{"compound": "CaGeF6", "space_group": "R-3m", "method": "RPA@r2SCAN", "relative total energy (R-3 phase taken as zero) [meV/atom]": 66.08}
{"compound": "Li2NaTaS4", "space_group": "P-42m", "system": "under biaxial strain of +4.5% in the (001) plane", "method": "r2SCAN meta-GGA", "volume [Å3/atom]": 35}
{"compound": "LaIrGaN", "space_group": "P4/nmm", "method": "HSE06 hybrid DFT", "remark": "without LO-TO splitting", "highest phonon wavenumber at q = 0 (without LO–TO splitting) [1/cm]": 639}
{"compound": "CBrN", "space_group": "Pmmn", "method": "PET-OMat-S+D3(BJ) (machine-learned potential)", "lowest zone-centre optic mode frequency (negative when imaginary) [1/cm]": 45.27}